Simulation summary

At the r2SCAN+rVV10 with HSE06 band edges level, Pm replacing Tb in cesium terbium dysprosium sulfide Cs3Tb2DyS6 (C2/m, No. 12) (optimal growth conditions for forming the defect) shows an E_form at the VBM (q = +2) of 0.47 eV, an E_form at the VBM (q = +1) of 0.01 eV and an E_form at the VBM (q = 0) of 0.01 eV.

According to r2SCAN with HSE06 band edges, interstitial Na in diamond cubic Si (Fd-3m) (in the growth that favours it most) has an E_form at the VBM (q = +1) of 1.04 eV and an E_form at the VBM (q = 0) of 2.15 eV.